Compound & Space group & Method & Result \\
\hline
VWO4 & Pbcn & r²SCAN+U & plasma frequency 0.61 eV; rms Fermi velocity 1.71 ×10⁵ m/s; resistivity times mean free path 247 ×10⁻¹⁶ Ω m²; lowest plasma frequency 0.30 eV; highest plasma frequency 0.74 eV; resistivity times mean free path along best axis 179 ×10⁻¹⁶ Ω m² \\
Fe4 Mg1 W1 & F$\bar{4}$3m, #216 & r²SCAN & reflectance (450 nm) 59 %; reflectance (550 nm) 58 %; reflectance (633 nm) 54 %; reflectance (650 nm) 54 % \\
Gd1 I4 Tl1 & P$\bar{1}$, #2 & r²SCAN+rVV10 & nearest neighbours (Gd–I) 3.03 Å; nearest neighbours (Tl–I) 3.41 Å \\
Sr3GeO5 & P4/ncc & r²SCAN shifted to the HSE06 gap & onset of direct absorption at 1 per μm 4.70 eV; calculated onset above band gap 0.08 eV; onset of direct absorption at 10 per μm 6.44 eV; direct absorption at 589 nm 0.00 per μm; efficiency of an ideal solar cell 0.5 μm thick by direct absorption 0.0 % \\
SrIn2SnO6 & R-3 & r²SCAN & electron mass (in the ab plane) 0.32 m_e; electron mass (along c) 0.45 m_e \\
Hf3 V1 Zn8 & R3m, #160 & r²SCAN & magnetisation 0.085 T; spin polarisation at Fermi level -3 % \\
Ag2 Cl7 Cu2 & P$\bar{1}$, #2 & r²SCAN+U+rVV10 & net moment 0.00 μB per atom \\
Ba1 Bi1 N1 O5 & Cm, #8 & r²SCAN + spin-orbit coupling & valence spin splitting 0.00 meV; conduction spin splitting 4 meV; conduction spin splitting coefficient α 0.07 eV Å \\
Ag6 Au1 Bi1 & P4/mmm, #123 & r²SCAN & reflectance (450 nm) 60 %; reflectance (550 nm) 70 %; reflectance (633 nm) 76 %; reflectance (650 nm) 77 % \\
Ba3 I2 P3 & Pnma, #62 & HSE & calculated band gap 0.00 eV \\
B2 Ir2 Pr1 & Fddd, #70 & r²SCAN & permittivity at 633 nm (ε1) 8.3; permittivity at 633 nm (ε2) 11 \\
Cl6 Mg1 Tc1 & C2/m, #12 & r²SCAN+rVV10 & energy above hull 37 meV/atom; cohesive energy 3.49 eV/atom; density 3.00 g/cm³ \\